[rev-vdW-DF2] clean wurtzite ZnO(10-10) slab, ordered monolayer of the thiol C11H25NS (R-SH → RS* + H*, R = 11-aminoundecyl, H* on a surface anion), molecular coverage 4.47 nm⁻², 3 per periodic cell (remark: this kind of calculation missed its lab check; such changes were mostly too negative): Φ_coated − Φ_uncoated (step in E_vac at zero band bending) = -1.73 eV
[rev-vdW-DF2] bare rutile TiO2(110), ordered monolayer of the amine C10H6F17N (R-NH2 → RNH2*, R = 1H,1H,2H,2H-perfluorodecyl), 2.61 molecules per nm², 1 per cell (remark: this kind of calculation missed its lab check; sensitive to the slab's thickness; such changes were mostly too negative): Φ_coated − Φ_uncoated (step in E_vac at zero band bending) = -0.65 eV
[rev-vdW-DF2] bare Ni(111) substrate, ordered monolayer of the carboxylic acid C12H25NO2 (R-COOH → RCOO* + ½ H2, R = 11-aminoundecyl), molecular coverage 3.85 nm⁻², 1 per periodic cell (remark: this kind of calculation missed its lab check; such changes were mostly too negative): work-function modification Δϕ due to the coating = -1.96 eV
[r2SCAN+rVV10 on rev-vdW-DF2 geometries] bare Pt(111) substrate, ordered monolayer of the phosphonic acid C12H27O3P (R-PO(OH)2 → RPO3H* + ½ H2, R = dodecyl), molecular coverage 3.75 nm⁻², 1 per periodic cell (remark: this kind of calculation missed its lab check; such changes were mostly too negative): work-function modification Δϕ due to the coating = -1.77 eV